First-principles data

At the PBEsol ΔSCF on r2SCAN+rVV10 geometries level, a surface Cu atom (bonded to O, and to C of the adsorbate; 0.5 Å below the adsorbate-free surface's top heavy atom) beside intact adsorbed hexafluoroacetylacetone (enol) on Cu2O(111) (clean surface) (coverage 0.81 per nm²) (remark: its lab check passed, but had no case like this; another termination may be more stable; the surface is metastable, as it has a lower form; includes a rearrangement of the slab; at best metastable, as a reacted form is lower; less sure for a transition metal in a compound) shows a ΔBE(Cu 2p3/2) vs. the substrate peak of 0.43 eV.